Formula  System  Functional  Remark  Quadrupolar coupling C_Q(²H) [MHz]  η (EFG)
low-density amorphous InGaZnO4 (5.24 g/cm³)  H atom (neighbours Ga at 1.60 Å (which has 3 O), Zn at 1.90 Å (4 O); nearest O at 2.56 and 2.68 Å) at an O vacancy holding one H (charge +1; as H on metal; the missing O was bonded to 2 In, 1 Ga and 1 Zn; nearest metals Ga at 1.8 Å, Zn at 2.0 Å, In at 2.5 Å, In at 3.1 Å and In at 3.7 Å)  HSE06 on r2SCAN geometries  such values missed their lab check, which had only other elements; a learned potential made the glass  0.084  0.04